{"compound": "orthorhombic W2AlB2", "space_group": "No. 59", "method": "r2SCAN", "rigidity modulus [GPa]": 183, "E [GPa]": 450}
{"compound": "monoclinic Ca7BiGa16Se16S16", "space_group": "No. 3", "method": "r2SCANh", "remark": "the magnetic order is undecided", "magnetic moment per atom [Bohr magnetons per atom]": 0.0}